adsorbed NO on the (100) surface of iridium, cell cross-section 1.19 nm^2 | rev-vdW-DF2 (remark: a forced packing, past saturation) | surface work function at 14.3 adsorbates/nm² 5.70 eV | mean Bader charge per adsorbate at 14.3 per nm² -0.34 e | surface work function at 15.1 adsorbates/nm² 6.00 eV | mean Bader charge per adsorbate at 15.1 per nm² -0.33 e